First-principles data

crystal; symmetry; system; functional; remark; result
InGaAl2N4; I-42m; neutral Ga antisite on the Al site (Ga_{Al}), periodic cell with 32 atoms; DD-RSH-CAM; -; "calculated widest gap near the Fermi level 3.639 eV; calculated gap between filled and empty levels 3.639 eV"
cubic BaFeO3; -; -; HSE06; -; calculated band gap 0.00 eV
Sr2ScZrO6; C2/m; -; LDA; -; density of states within about 0.4 eV of the Fermi level 0.858 states/eV per atom
AlB2-type hafnium diboride; -; Cr substituting for Hf (Cr_{Hf}), 25% Cr-doped; HSE06; -; density of states within about 0.4 eV of the Fermi level 0.181 states/eV per atom
Au2GaSn2(0 1 0); Cmc21; d_slab = 13.0 Å; PBEsol; -; surface energy 0.56 J/m2
Zn3Hg4STe6; Cm; -; optPBE-vdW; doubtful: it includes the strain energy of another functional's geometry; formation energy -0.24 eV/atom
cobalt distannide; I4/mcm; Nb substituting for Sn (Nb_{Sn}), sublattice concentration 1/16; LDA; -; density of states within about 0.4 eV of the Fermi level 0.615 states/eV per atom
Ti5MoMn6; Immm; -; PET-OMat-S (machine-learned potential); without LO-TO splitting; highest zone-center phonon 304 cm-1
Hf5Fe2Au; I4/mcm; -; HISS; -; density of states within about 0.4 eV of the Fermi level 0.552 states/eV per atom
TaPd; P4/mmm; (110) surface, 5.9 Å film; AM05; doubtful: it includes the strain energy of another functional's geometry; surface energy 2.66 J/m2
tantalum dioxide; P21/c; -; HSE06; doubtful: it includes the strain energy of another functional's geometry; formation energy -2.70 eV/atom
SrSeO4; P21/c; (001) surface, 10.4 Å film; PBEsol; -; electron affinity 3.79 eV
α2-trititanium aluminide(10-10); -; d_slab = 19.7 Å; LDA; -; work function 3.41 eV
Th3P4-type La3Te4; -; Se substituting for Te (Se_{Te}), sublattice concentration 1/16; r2SCAN+SOC; -; density of states within about 0.4 eV of the Fermi level 0.781 states/eV per atom
Nb2MoCN2; P3m1; Hf substituting for Nb (Hf_{Nb}) (next to 3 C and 3 N), sublattice concentration 1/8; r2SCAN+rVV10+SOC; -; density of states within about 0.4 eV of the Fermi level 0.244 states/eV per atom
Ta3W2Mo(11-20); P3m1; d_slab = 6.8 Å; r2SCAN; doubtful; density of states within about 0.2 eV of the Fermi level 0.936 states/eV per atom